DFT-LDA run on KNa2YBrCl5 (space group P1, No. 1) (remark: doubtful: it includes the strain energy of another functional's geometry) finished: energy of mixing from KNa2YCl6 and KNa2YBr6 in the R3 structure = -1.251 meV/atom